Compound & Symmetry & Method & Mean electron mass [electron masses] \\
\hline
Na2TbTmSe4 & P2/m & r²SCAN+rVV10 & 0.52 \\
monoclinic CoSbF₅ & C2/c, No. 15 & r²SCAN+U & 6.90 \\
trigonal Cs₃AtCl₂ & P3̄m1, No. 164 & r²SCAN+rVV10 & 0.38 \\
monoclinic ReOF₄ & C2/c, No. 15 & r²SCAN+rVV10 & 9.10 \\
triclinic Mn₃Cr₃V₂O₁₆ & P1, No. 1 & r²SCAN+U & 13.00 \\
rhombohedral AuTaF₆ & R3̄, No. 148 & r²SCAN & 0.89 \\
monoclinic Li₅AuO₄ & C2/m, No. 12 & r²SCAN & 1.20 \\
orthorhombic Li₅VO(PO₄)₂ & Ibam, No. 72 & r²SCAN+U & 3.30 \\